According to HSE06 hybrid DFT, interstitial F in 3C-SiC (F-43m) (charge +1) (remark: from a small supercell, whose images affect the defect strongly; rough, as an atom is too loosely held to be harmonic) has a F–C stretching force constant for the nearest C atom of 12.2 eV/Å², a F–Si stretching force constant for the nearest Si atom of 17.9 eV/Å², a F–C stretching force constant for the 2nd nearest C atom of 7.2 eV/Å² and a F–Si stretching force constant for the 2nd to 3rd nearest Si atoms of 3.4 eV/Å².
According to r²SCAN with HSE06 band edges, La on Dy's site in Dy2O3 (Ia-3) (on the 8a site with 6 O neighbours at a mean 2.28 Å, in the growth that favours it most, with chemical potentials relative to the elements of -7.53 eV for La and -7.83 eV for Dy) (remark: the guest's 4f shell is frozen; not checked against measurements) has a charge-state 0 formation energy (E_F at the VB maximum) of 0.34 eV, a charge-state -1 formation energy (E_F at the VB maximum) of 5.66 eV and a defect formation enthalpy with the Fermi energy at midgap of 0.34 eV.
At the r2SCAN meta-GGA level, Mn at the (11-23)[1-100] symmetric tilt grain boundary in hcp Ru (substituting for Ru 3.1 Å from the boundary plane, one solute atom per 0.83 nm²) (remark: this method missed its lab check) shows a solute segregation energy, referenced to a substitutional site in bulk Ru (negative values favour segregation) of -0.15 eV.
At the PBE0-D3(BJ) level, the gas-phase reaction Pb(OiPr)2 → PbH(OiPr) + Me2CO (remark: not checked against measurements) shows a ΔH_298K for the reaction of 112.2 kJ/mol and a reaction entropy at 298 K and 1 bar of 180 J/(mol K).
According to rev-vdW-DF2, the reaction Al(CH3)2ClF* → Al(CH3)2F* + Cl* on Al-terminated Al3Ti(110) (remark: this method missed its lab check) has a barrier height from the adsorbed reactant to the transition state of 0.48 eV.
At the r²SCAN ΔSCF level, an In atom (neighbours O at 2.19, 2.19, 2.22, 2.25 and 2.31 Å; H at 1.75 Å; nearest metal Zn at 2.94 Å; 1.75 Å from the defect) at interstitial H (charge -1; as H on metal; nearest metals In at 1.8 Å, Ga at 2.2 Å, Ga at 2.7 Å, Zn at 3.1 Å and In at 3.1 Å) in amorphous multicomponent oxide with In, Ga and Zn cations in a mole ratio of 1:2:1 (remark: not checked against measurements; a learned potential made the glass; usually not the lowest form at this charge; without the cell's charged background, about 0.2 eV higher per unit of positive charge) shows a ΔBE(In 3d) relative to the In mean in the defect-free film of -0.19 eV.
According to GGA-PBEsol, calcium-doped ZrO2 in the polar Pca2_1 phase, Ca on 3.12% of cation sites with compensating V_O on 1.56% of O sites (-2% biaxial strain relative to the polar phase's (001) plane, lowest-energy orientation for this phase, one Zr31CaO63 SQS cell) (remark: not checked against measurements) has a shortest pseudocubic lattice parameter of 4.953 angstrom, an intermediate axis length of the pseudocubic unit cell of 5.154 angstrom and a max(a_pc, b_pc, c_pc) of 5.282 angstrom.
According to HSE06-D3(BJ)//r²SCAN+rVV10, the reaction Ru(PhEt)(Et-chd·H)* + H2 → RuH(PhEt)(Et-chd·H)* + H* (with that H on an atom that held the fragment) on methylated amorphous SiO2 (a model of SiOCH), with 2.8 Si-CH3 and 1.4 OH per nm², carrying the product of O-H* + Ru(PhEt)(Et-chd) → O-Ru(PhEt)(Et-chd·H)* (1.45 nm² surface unit cell) (remark: not checked against measurements; a lower path may exist; one patch of a glass that a learned potential made; the slab may have a lower form) has an E_a from the adsorbed state of 1.16 eV and a transition-state level, with the zero of energy at the separated reactants of 1.09 eV.
At the r²SCAN+rVV10 level, a tetragonal P4mm BaTiO3(001) ferroelectric capacitor with Al(001) electrodes under short-circuit boundary conditions (16 cation planes thick, ending in TiO2 below and BaO above, fcc Al strained to fit the film, abrupt single-domain model, polarized away from the top interface) (remark: not checked against measurements; an electrode reconstructed; carriers spilled into the film in r2SCAN+rVV10, so barriers and fields reflect a pinned band edge, not the interface) shows a through-thickness electric field in the film (positive along P, negative against it) of 1.0 MV/cm.
According to HSE06 hybrid DFT, the complex formed by a C-on-O substitution and a H interstitial defect (C_O–H_i) in monoclinic HfO2 (#14) (O site in a shell of 3 Hf, mean radius 2.08 Å, charge states +1 and 0 with net moments of 0 μB and 1 μB respectively) (remark: it has rearranged away from the named sites; a lower electronic state was found; one charge is never the lowest (negative U); the carrier changes its orbital on the way; one vibration describes it poorly; from an extrapolated curve; such barriers missed their lab check, and real ones can be far lower) has a classical electron-capture energy barrier from the crossing of the configuration-coordinate curves, initial charge +1 of 0.18 eV and an electron capture barrier from Marcus theory (initial charge state +1) of 0.01 eV.
At the r²SCAN-D4//ωB97X-D3(BJ) level, gaseous SiMe3(nPr) (name: trimethyl(propyl)silane) (remark: not checked against measurements) shows a vertical ionisation energy (VIE) of 9.37 eV and an ionization energy (adiabatic) of 8.50 eV.
At the r2SCAN meta-GGA level, Ga replacing W at the peak of the γ-surface path for a 1/2[1-11] displacement on (110) in W (#229) shows a net atomic charge of Ga from Bader analysis, site nearest the fault plane of -0.12 e, a distance between gallium and its closest atom, for Ga on the site nearest the fault plane of 2.731 angstrom, a gallium Bader net charge away from the fault (bulk-like site) of -0.04 e, a Ga nearest-neighbour distance far from the fault plane of 2.769 angstrom and a defect relaxation volume away from the fault, in the bulk-like region of -1.3 Å^3.